Computed values

Formula & Case & Functional & Remark & Result \\
\hline
amorphous In-Ga-Zn oxide (In:Ga:Zn = 3:1:1) & In atom (with a share of the trapped electrons; neighbours O at 2.23, 2.25, 2.28, 2.28 and 2.39 Å; nearest metal Ga at 2.65 Å; 2.62 Å from the defect) at interstitial H (charge -1; as a hydroxyl; nearest metals Ga at 2.4 Å, In at 2.5 Å, In at 2.6 Å, Ga at 2.9 Å and In at 3.1 Å) & r²SCAN & a learned potential made the glass; it may ionize in a larger cell; metals trap two of the electrons, and in HSE06 such forms are almost never as stable as charge +1; includes a lasting rearrangement of the glass & number of s electrons gained within the atom's sphere on introducing the defect 0.10 \\
Al$_2$O$_3$/SiO$_2$ on a (001)-oriented silicon substrate & Si dangling bond (backed by three Si) (charge -1; 0.2 Å into the Si from the Si/SiO2 interface at the channel's upper face; nearest its centre are Si at 0.0 Å, Si at 2.4 Å and Si at 2.4 Å) in a stack & PBEsol on HSE06 geometries & atoms' shifts narrowly missed their lab check; one small model of the interface & initial-state O 1s binding energy shift due to the defect, for a single atom 3.9 Å from the defect centre -0.25 eV; average initial-state Si 2p BE shift due to the defect for 2 atoms 3.9 Å from its center -0.37 eV; average initial-state O 1s BE shift due to the defect for 2 atoms 4.0 Å from its center -0.29 eV; initial-state Si 2p binding energy shift due to the defect, for a single atom 4.0 Å from the defect centre -0.37 eV; initial-state Si 2p binding energy shift due to the defect, for a single atom 4.1 Å from the defect centre -0.35 eV; initial-state Si 2p binding energy shift due to the defect, for a single atom 4.2 Å from the defect centre -0.30 eV \\
transfer of one hydrogen atom from (CH$_3$)$_3$CNH$_2$* to the surface, leaving (CH$_3$)$_3$CNH*, on Mo(110) initially covered with 2.3 EtCp groups/nm² & slab cell with a surface area of 1.75 nm² & harmonic transition-state theory on optB88-vdW//rev-vdW-DF2 & the same calculation in rev-vdW-DF2 missed its lab check on clean surfaces' barriers; may be too fast, as any rise to the separated fragments isn't counted & lg(k$_{fwd}$/s⁻¹) at 200 °C 6.1; lg(k$_{fwd}$/s⁻¹) at 300 °C 7.2; lg(k$_{fwd}$/s⁻¹) at 400 °C 8.1 \\
H-transfer step from adsorbed BHF$_2$ to the Rh(100) surface, BHF$_2$* → BF$_2$* + H* & - & r2SCAN+rVV10//rev-vdW-DF2 & not checked against measurements & ΔE of reaction with adsorbates at infinite separation -1.42 eV \\